* cyclic CCCH(O)CHCH adsorbed on the Mo(321) surface: rev-vdW-DF2 minimum bond length from adsorbed-species oxygen to surface molybdenum 2.10 Å, minimum bond length from adsorbed-species carbon to surface molybdenum 2.19 Å, O-C bond length of the adsorbed species 1.46 Å, longest carbon-hydrogen bond length in the adsorbate 1.11 Å, longest intra-adsorbate C-C bond length 1.56 Å
* O₂(ads) on bare β-phase Mo₂N(001), coverage 0.69 per nm², intact: RPBE (remark: the surface is metastable, as it has a lower form; at best metastable, as a reacted form is lower in r2SCAN+rVV10) min. d(O–Mo), adsorbate O to surface Mo 1.99 Å